Within DFT (PBEsol), GaIn3PtPd in Pma2 (m/n superlattice, m = 2, n = 2) (remark: doubtful: differences from other cells or methods may come from unequal k-meshes, smearings or other settings) is found to have an atomic volume of 21 Å3/atom.
Within AM05, CrNb5 in Cmmm (remark: doubtful: it includes the strain energy of another functional's geometry) is found to have a heat of formation of 0.1 eV per atom.
Zr4CN2 in I-4m2 was studied in PET-MAD-S 1.6 (machine-learned potential), where its heat of formation equals -1.5 eV per atom.
Within HSEsol, Zn2Rb2AsP in P-3m1 (m/n superlattice, m = 2, n = 2) is found to have a calculated bandgap energy of 1.1 eV.
LaLuV2O8 in I-4m2 (1 + 1 superlattice) was studied in r2SCAN meta-GGA, where its mass density equals 5.375 g cm⁻³, its ⟨dNN⟩ equals 1.823 Å, its unit-cell edge length a equals 7.251 Å, its unit-cell parameter c equals 6.389 Å, its mean interatomic distance between lanthanum and its 8 nearest neighbouring atoms equals 2.467 Å and its mean interatomic distance between lutetium and its 8 nearest neighbouring atoms equals 2.375 Å.
Within DFT (PBEsol), InCu6Ag in P-6m2 is found to have an atomic volume of 13 Å3/atom.
Within HSE06 hybrid DFT, ScCoB2 in Amm2 (remark: doubtful: it relaxed to a cell whose proportions differ from the given one's by over 8%) is found to have a calculated bandgap energy of 0.0 eV.
Within HSE06+D3, PNBrCl in Cm (m/n superlattice, m = 2, n = 2) is found to have an average distance from Cl to the nearest atom of 1.997 Å and an average distance from Br to the nearest atom of 2.180 Å.
Within MN12-SX, Mg2PdCu3 in R-3m is found to have an electronic density of states near the Fermi level (within about 0.4 eV) of 0.242 states/eV per atom.
Within r2SCAN+D4, BaSrCu2Si4 in C2/m (2 + 2 superlattice) is found to have a heat of formation of -0.3 eV per atom.
2H-CuYO2 in P6_3/mmc was studied in HSE06 hybrid DFT, where its heat of formation equals -2.6 eV per atom.
NbSiC2 in Pmc2_1 was studied in r2SCAN meta-GGA, where its electronic density of states near the Fermi level (within about 0.4 eV) equals 0.362 states/eV per atom.
Within DFT (PBEsol), CoCuPtAl2 in Pmm2 (1 + 1 superlattice) is found to have an electronic density of states near the Fermi level (within about 0.4 eV) of 0.569 states/eV per atom.
CdMnSe2 in P-3m1 (m/n superlattice, m = 1, n = 1) was studied in DFT (PBEsol), where its atomic volume equals 21 Å3/atom.
Within DFT (PBEsol), Ga2Co2Ba in I4/mmm (remark: doubtful: the average over energy may be far from the value at the Fermi level itself, and can even change the other way) is found to have an electronic density of states near the Fermi level (within about 0.4 eV) of 0.789 states/eV per atom.
AlCu5 in P-62m was studied in MACE-MPA-0 (machine-learned potential), where its atomic volume equals 12 Å3/atom.